DFT results

PBE predicts that a Zn substitutional on Cu in CuS₄Ti₂ (space group No. 141) (1 of 4 replaced) (remark: doubtful) has a density of states within about 0.4 eV of the Fermi level of 0.533 states/eV per atom.
PBEsol gives a P substitutional on C in CN₂Nb₂W (space group No. 156) (1 of 4 replaced) a density of states within about 0.4 eV of the Fermi level of 0.158 states/eV per atom.
r2SCAN+SOC gives B2NSb (space group P3m1) a density of states within about 0.4 eV of the Fermi level of 0.197 states/eV per atom.
r2SCAN+D3(BJ) predicts that W2TiVS5Te3 (space group Cm) (remark: doubtful) has a density of states within about 0.4 eV of the Fermi level of 0.426 states/eV per atom.
r2SCAN gives CoNi3Si2 (space group Pmc21) a density of states within about 0.4 eV of the Fermi level of 0.488 states/eV per atom.
PBE gives Al₂Ru₃Sc (space group No. 164) a density of states within about 0.4 eV of the Fermi level of 0.850 states/eV per atom, a shear modulus (Hill average) of 77.45 GPa, a Young's modulus (Hill average) of 203.1 GPa, a highest zone-centre vibration of the computed cell of 305.1 cm⁻¹, a Drude plasma energy (mean over directions) of 4.440 eV and a Drude plasma energy (in the basal plane) of 4.715 eV.
r2SCAN predicts that TaNb2MoAl12 (space group Pmmm) has a density of states within about 0.4 eV of the Fermi level of 0.231 states/eV per atom.
optB86b-vdW gives NW (space group No. 156) (+1.2% biaxial strain in the (0001) plane) a density of states within about 0.4 eV of the Fermi level of 0.537 states/eV per atom.
PBE predicts that a neutral interstitial H atom in Ge (cell size N_atoms = 32) (remark: doubtful) has a density of states within about 0.4 eV of the Fermi level of 0.129 states/eV per atom.
PBEsol predicts that Co₂NiS₄ (space group No. 141) has a density of states within about 0.4 eV of the Fermi level of 0.565 states/eV per atom.
PBEsol predicts that NbO₄V (space group No. 109) has a density of states within about 0.4 eV of the Fermi level of 0.409 states/eV per atom, a spin polarisation near the Fermi level of 76.02 % and a largest spin moment on one atom of 1.291 μB.
MS2 gives Nb2Pt2SSe7 (space group Pm) a density of states within about 0.4 eV of the Fermi level of 0.391 states/eV per atom.